DFT results

Ga2AlInP4 (Amm2)
functional: r²SCAN
remark: without LO-TO splitting
maximum zone-center phonon frequency (no LO-TO splitting): 416 cm-1

monoclinic Br₂Cl₂KNa₂Tl (P2/m)
functional: PET-OMat-S+D3(BJ) (machine-learned potential)
G_VRH: 10.52 GPa
Hill-averaged Young's modulus: 27.12 GPa
maximum phonon frequency at Γ (simulation cell): 187.5 cm-1
mixing enthalpy with respect to P2/m KNa₂TlCl₄ and P2/m KNa₂TlBr₄: 10.74 meV per atom
VRH Poisson's ratio: 0.289
longitudinal acoustic velocity (polycrystalline average): 3.067 km/s

rhombohedral Cd₃Mg₂Se₃Te₂ (R3m), -1.2% uniaxial strain along [0001]
functional: HSE
calculated E_gap: 1.29 eV

Al3BP4 (R3m)
functional: GFN1-xTB (tight binding)
mean atomic volume: 19.2 Å3/atom

rhombohedral SSe₃Sn₅Te (R3m), -1.5% uniaxial strain along [0001]
functional: GGA-PBEsol
lowest q = 0 optical phonon frequency ν_opt (minus sign if imaginary): 22.37 cm-1

monoclinic KNa₂TlCl₄ (potassium sodium thallium chloride) (P2/m)
functional: PET-OMat-S+D3(BJ) (machine-learned potential)
formation energy per atom: -1.88 eV/atom

trigonal Cs₂KNb₂O₈Y (P3m1)
functional: r²SCAN
remark: doubtful
orientationally averaged effective hole mass (harmonic average): 3.369 m_e

hexagonal Zr₃Ti₃CoSe₂ (zirconium titanium cobalt selenide) (P-62m)
functional: HSE
density of electronic states g(E) within roughly 0.2 eV on either side of the Fermi level: 0.433 states/eV per atom